- Nb-Zn-In compound Nb3Zn2In (P4/mmm, tetragonal), lattice fixed to that of Hf3Zn2In: HSE06 hybrid DFT calculated Eg 0.00 eV
- BaSnBiTaO6 (Cm): r2SCAN meta-GGA Sn-site bond length averaged over the 5 nearest neighbours 2.334 Å
- K2SrMgP2 (P-4m2): PET-MAD-S 1.6 (machine-learned potential) B0 27 GPa
- PbGe3Si6 (Imm2, orthorhombic): r2SCAN meta-GGA heat of formation 0.11 eV per atom